Computed values

Compound, Symmetry, System, Method, Curie-Weiss temperature by the force theorem [K], Magnon bandwidth by the force theorem [meV], Magnon speed by the force theorem [km/s]
FeGeP2, I-42d, transition: Néel, PBE force theorem, -608, 214, 81.7